DFT results

Q: What does rev-vdW-DF2 give for Ir(cyclo[C(CH2)CHCHCHCH])(cod) adsorbed on Ir(100) (cod: 1,5-cyclooctadiene) (remark: an adsorbate's ring lies on the surface, and has nearly left its metal)?
A: The minimum Ir(ads)-Ir(surf) bond distance is 2.65 Å, the shortest interfacial C–Ir bond, adsorbate C to surface Ir is 2.12 Å, the shortest interfacial H–Ir bond, adsorbate H to surface Ir is 1.91 Å, the max. Ir-C bond length (adsorbate) is 2.21 Å, the longest C–C bond in the adsorbed species is 1.54 Å and the C–H bond length in the adsorbate is 1.20 Å.